DFT results

According to DFT (PBEsol), cubic BAs in F-43m, no. 216 (+4.5% axial strain in the [111] direction) has an average electron effective mass of 0.32 m₀.
At the r2SCAN meta-GGA level, dolomite CaMgC2O6 in R-3, no. 148 (under biaxial strain of -2% in the (0001) plane) (remark: doubtful) shows an average electron effective mass of 2.18 m₀.
At the DFT (PBEsol) level, MgGeN2 in R3m, no. 160 (remark: doubtful: the gap is so narrow that the bands may be inverted) shows an average electron effective mass of 0.11 m₀.
At the PBE+D3 level, In2BP3 in I-4m2 (remark: doubtful: the gap is so narrow that the bands may be inverted) shows an average electron effective mass of 0.28 m₀.
According to DFT (PBE), CaMg2As2 in P-3m1, no. 164 has an average electron effective mass of 0.37 m₀.
According to SCAN, scheelite ZrGeO4 has an average electron effective mass of 0.90 m₀.
At the DFT (PBEsol) level, 2H-AlN (under biaxial strain of +1% in the (0001) plane) shows an average electron effective mass of 0.29 m₀.
According to revTPSS, cooperite (PtS) (-0.75% axial strain in the [001] direction) has an average electron effective mass of 1.13 m₀.
According to DFT (PBEsol), K5Na3S4 in P-43m, no. 215 has an average electron effective mass of 0.33 m₀.
At the PBE+D3(BJ) level, T2-MgAl2C2 (under biaxial strain of +0.8% in the (11-20) plane) shows an average electron effective mass of 0.36 m₀.
According to r2SCAN meta-GGA, zinc-blende AlAs in F-43m, no. 216 (-2.4% (110) biaxial strain, out-of-plane dimension fixed) (remark: doubtful: the result may have an error that comes from the set-up or the analysis) has an average electron effective mass of 0.32 m₀. In the lab, unstrained AlAs (zincblende, F-43m) shows an electron mass of 0.35 m_e (300 K).
According to WC, rock-salt BaTe in Fm-3m, no. 225 (under biaxial strain of +2% in the (110) plane) (remark: doubtful) has an average electron effective mass of 0.36 m₀.
At the DFT (PBE) level, Zn3STe2 in I-4m2, no. 119 shows an average electron effective mass of 0.10 m₀.
At the DFT (PBE) level, tetragonal ZrO2 shows an average electron effective mass of 0.81 m₀.
According to r2SCAN meta-GGA, YSc2InN4 in Cmmm has an average electron effective mass of 0.34 m₀.
According to DFT (PBE), rock-salt CsBr has an average electron effective mass of 0.39 m₀.
According to mBJ, ZnSiN2 in R-3m, no. 166 (under biaxial strain of +1.6% in the (0001) plane) (remark: doubtful) has an average electron effective mass of 0.45 m₀.
According to DFT-LDA, Li4ClF3 in Pm-3m (remark: doubtful) has an average electron effective mass of 0.59 m₀.
At the DFT (PBEsol) level, PbSb2O6-type CaSb2O6 shows an average electron effective mass of 0.39 m₀.
According to r2SCAN meta-GGA, Al2BP3 in I-4m2, no. 119 (+0.5% axial strain in the [100] direction) has an average electron effective mass of 0.34 m₀.
According to LAK, ScGaN2 in R-3m, no. 166 has an average electron effective mass of 0.54 m₀.
At the DFT (PBEsol) level, TlYTe2 in R-3m, no. 166 (remark: doubtful: the gap is so narrow that the bands may be inverted) shows an average electron effective mass of 0.54 m₀.
According to DFT-LDA, BeZnS2 in P3m1 (remark: doubtful) has an average electron effective mass of 0.42 m₀.
At the DFT-LDA level, K2PdBr4 in P4/mmm, no. 123 (+2% axial strain in the [001] direction) shows an average electron effective mass of 0.63 m₀.
At the DFT (PBEsol) level, rock-salt CaS in Fm-3m, no. 225 (+1.2% axial strain in the [001] direction) (remark: doubtful) shows an average electron effective mass of 0.40 m₀.
According to DFT (PBEsol), BeCdSSe in P3m1, no. 156 has an average electron effective mass of 0.15 m₀.
At the GLLB-SC level, hafnon (HfSiO4) (pressurized to 6 GPa) (remark: doubtful) shows an average electron effective mass of 2.17 m₀.
According to WC, rock-salt LiH has an average electron effective mass of 0.28 m₀.
At the r²SCAN+D3(BJ) level, GeC in R-3m, no. 166 (uniaxial [1-100] strain of +3%, laterally clamped) shows an average electron effective mass of 0.30 m₀.
According to DFT (PBE), CdS in Cmc21 has an average electron effective mass of 0.12 m₀. When CdS (P63mc) is measured, the electron mass is 0.2 m_e (at Γ).
At the DFT (PBEsol) level, chalcopyrite LiGaTe2 (pressurized to 1 GPa) shows an average electron effective mass of 0.47 m₀.
At the DFT (PBEsol) level, B3 AlP shows an average electron effective mass of 0.32 m₀.